Calculated properties

| Crystal | Symmetry | Theory | Reflectivity at 450 nm [%] | Reflectivity at 550 nm [%] | Reflectivity at 633 nm [%] | Reflectivity at 650 nm [%] |
|---|---|---|---|---|---|---|
| YSc5Ir6 | #65 | r2SCAN meta-GGA | 30 | 54 | 66 | 67 |
| LaSc2Te4 | #63 | r2SCAN+rVV10 | 39 | 35 | 31 | 30 |
| YMg2Sn | #123 | r2SCAN meta-GGA | 59 | 56 | 51 | 50 |
| Ca2CuAu3Zn4 | #115 | r2SCAN meta-GGA | 70 | 74 | 79 | 80 |
| Ba2Mg3AuSn4 | #115 | r2SCAN meta-GGA | 56 | 48 | 42 | 42 |
| Fe6CoGe | #123 | r2SCAN meta-GGA | 53 | 55 | 56 | 56 |
| CaLa2Mg5 | I4/mmm | r2SCAN meta-GGA | 57 | 65 | 63 | 63 |
| MgAu2Al2 | Pmmn | r2SCAN meta-GGA | 55 | 60 | 61 | 61 |
| BaSr3Ir | Cmcm | r2SCAN+rVV10 | 45 | 47 | 47 | 47 |
| Au2GeBi | #160 | r2SCAN meta-GGA | 73 | 75 | 74 | 74 |
| Ba2MgRuO6 | #225 | r2SCAN meta-GGA | 29 | 29 | 33 | 32 |
| Ba2AuGa4Al3 | #115 | r2SCAN meta-GGA | 57 | 59 | 55 | 55 |
| Hf3RhCu2 | #65 | r2SCAN meta-GGA | 38 | 54 | 59 | 60 |
| IrPt2 | #164 | r2SCAN meta-GGA | 74 | 76 | 79 | 80 |
| LuAl | #57 | r2SCAN meta-GGA | 52 | 56 | 59 | 60 |
| Pd2RuSe2 | #72 | r2SCAN meta-GGA | 54 | 54 | 53 | 53 |
| Hf6Pd7Ga16 | #225 | r2SCAN meta-GGA | 58 | 59 | 56 | 57 |
| Pt4Cu3Ge | I4/mmm | r2SCAN meta-GGA | 56 | 56 | 58 | 58 |
| Sc4RhCu2Zn | #166 | r2SCAN meta-GGA | 36 | 42 | 46 | 47 |
| Fe2Ni2Ir | C2/m | r2SCAN meta-GGA | 60 | 63 | 66 | 66 |
| Sc2IrGa6 | #65 | r2SCAN meta-GGA | 48 | 52 | 54 | 55 |
| YNi2Al | R-3m | r2SCAN meta-GGA | 55 | 59 | 60 | 61 |
| Ca3Au9Zn2 | #71 | r2SCAN meta-GGA | 58 | 67 | 68 | 69 |
| Sc2HfTiP4 | #10 | r2SCAN meta-GGA | 38 | 38 | 38 | 38 |